DFT results

- tetragonal ordered Ta0.5Nb0.5Te4 (space group P422): HSE06 (remark: doubtful: it includes the strain energy of another functional's geometry) energy of mixing from NbTe4 and TaTe4 in the P4/mcc structure -3.767 meV/atom